Simulation summary

Within r2SCAN molecular dynamics, the W knock-on in WS₂ (2H polytype, bonded to 6 S, 150-atom cell at 0 K, at r2SCAN+rVV10's lattice, kicked along [1 -0.71 -0.29 -0.73], 24° from pointing at a bonded neighbour, on a line that passes 1.0 Å from the S atom 2.2 Å ahead) (remark: not checked against measurements) is found to have a threshold displacement energy (for any lasting damage) of 18.0 eV and a threshold displacement energy (for a Frenkel pair, not necessarily of the struck atom) of 18.0 eV.
Within r2SCAN molecular dynamics, a recoiling Sb atom in GaSb (F-43m) (bonded to 4 Ga, 144-atom cell at 0 K, kicked along [-0.2 -1 -0.57], 29° from pointing at a bonded neighbour, on a line that passes 1.3 Å from the Ga atom 2.3 Å ahead) (remark: not checked against measurements) is found to have a threshold displacement energy (for any lasting damage) of 13.7 eV and a threshold displacement energy (for a Frenkel pair, not necessarily of the struck atom) of 13.7 eV.
Within r2SCAN molecular dynamics, the N knock-on in BN (hexagonal BN structure, bonded to 3 B, 192-atom cell at 0 K, at r2SCAN+rVV10's lattice, kicked about 3° off [10-10], 57° from pointing at a bonded neighbour, on a line that passes 0.1 Å from the B atom 2.9 Å ahead) (remark: not checked against measurements) is found to have a threshold displacement energy (for any lasting damage) of 31.1 eV and a threshold displacement energy (for a Frenkel pair, not necessarily of the struck atom) of 31.1 eV.
Within r2SCAN molecular dynamics, the W knock-on in WSe₂ (2H polytype, bonded to 6 Se, 150-atom cell at 0 K, at r2SCAN+rVV10's lattice, kicked along [-1 0.5 0.5 0.29], 24° from pointing at a bonded neighbour, on a line that passes 1.0 Å from the Se atom 2.3 Å ahead) (remark: not checked against measurements) is found to have a threshold displacement energy (for any lasting damage) of 34.2 eV and a threshold displacement energy (for a Frenkel pair, not necessarily of the struck atom) of 34.2 eV.
The N knock-on in Si₂N₂O (sinoite structure, axes c < b < a, bonded to 3 Si, 200-atom cell at 0 K, kicked about 3° off the line of one of its bonds, towards that neighbour, 3° from pointing at a bonded neighbour, 167° from the c axis, on a line that passes 0.1 Å from the Si atom 1.7 Å ahead) was studied in r2SCAN molecular dynamics (remark: this method missed its lab check in oxides; a lower window of damage may have been missed), where its threshold displacement energy (for any lasting damage) equals 70.8 eV and its threshold displacement energy (for a Frenkel pair, not necessarily of the struck atom) equals 70.8 eV.
Within r2SCAN molecular dynamics, the Te knock-on in Sb₂Te₃ (tetradymite structure, bonded to 3 Sb, 140-atom cell at 0 K, at r2SCAN+rVV10's lattice, kicked along [0.93 -1 0.07 0.06], 19° from pointing at a bonded neighbour, on a line that passes 1.0 Å from the Sb atom 2.8 Å ahead) (remark: not checked against measurements) is found to have a threshold displacement energy (for any lasting damage) of 18.0 eV and a threshold displacement energy (for a Frenkel pair, not necessarily of the struck atom) of 18.0 eV.